Calculated properties

| Formula | Case | Functional | Remark | Result |
|---|---|---|---|---|
| bare GaP(110) surface | recoil ejection of P from the surface, outward normal impulse on the phosphorus atom, bound to the surface via 4 gallium neighbors and recessed 2.13 Å from the highest atom, 1.25 nm² simulation cell at 0 K | r2SCAN molecular dynamics | not checked against measurements; it probably has to squeeze past another atom; a weaker kick sends it skimming sideways, and might free it in the end | threshold recoil energy Eth 11.1 eV; threshold recoil energy / frozen-atom removal energy 1.54 |
| fluorinated α-Al2O3(0001), with 15.3 bridging F per nm², then modified (O replaced by 2 F: 4.4 per nm²) | recoil ejection of AlF from the surface, AlF kicked as a unit along the outward surface normal, shared ligands included, bound by 5 Al-F and 1 F-Al bonds, Al 1.17 Å below the topmost atom, 1.37 nm² supercell, T = 0 K | r2SCAN molecular dynamics | not checked against measurements; may be off, as the trajectory didn't conserve energy well; it passes close to another atom; the threshold for a recoil of one of its atoms alone could be quite different | recoil energy threshold for removal of Al as AlF3 9.73 eV |
| rearranged form of bare monoclinic HfO2(001), then modified (O replaced by 2 Cl: 2.8 per nm²) | recoil ejection of HfCl from the surface, kick along the outward normal to the group HfCl as a whole, which has 3 Hf-O and 1 Hf-Cl bonds to the surface and whose Hf lies 2.27 Å below the highest atom, 1.06 nm² cell at 0 K | r2SCAN molecular dynamics | not checked against measurements; may be off, as the trajectory didn't conserve energy well; a weaker kick sends it skimming sideways, and might free it in the end; the threshold for a recoil of one of its atoms alone could be quite different | recoil energy threshold for removal of Hf as HfCl2O 11.6 eV |
| initially bare W(110), then modified (added O: 1.2 per nm²) | recoil ejection of W from the surface, kick along the outward normal to the W atom, which has 10 W-W and 1 W-O bonds to the surface and lies 1.16 Å below the highest atom, 0.85 nm² cell at 0 K | r2SCAN molecular dynamics | this method missed its lab check on differences between elements' cohesive energies; the free atom's calculated spin isn't the real one's; it probably has to squeeze past another atom | threshold recoil energy Eth 10.9 eV; threshold recoil energy / frozen-atom removal energy 1.05 |